First-principles data

Task: estimate the r2SCAN on HSE06 geometries result for substitutional carbon on the oxygen site paired with substitutional tungsten on the hafnium site in baddeleyite-type HfO₂ (charge -2, spin 1, on the O site with 4 Hf at a mean 2.20 Å, about C1 symmetry, nucleus: Hf with 6 O at 2.06 to 2.28 Å and 1 C at 2.17 Å, 3.24 Å from the atom with the most spin).
Answer: spin-up minus spin-down electron count in the atom's Voronoi cell 0.037 electrons

Task: estimate the HSE result for Be on Si's site next to Ge on Si's site in 4H-SiC (space group P63mc) (4H polytype, charge -1, spin 1/2, on the hexagonal site of Si and the hexagonal site of Si, about C1 symmetry, nucleus: Si with 4 C at 1.85 to 1.90 Å, 1.85 Å from the atom with the most spin, mean of 2 alike).
Answer: spin-up minus spin-down electron count in the atom's Voronoi cell 0.004 electrons, integrated s spin density inside the atomic PAW sphere -0.003 electrons, atomic p spin population ρp (PAW sphere) -0.007 electrons and integrated d spin density inside the atomic PAW sphere 0.009 electrons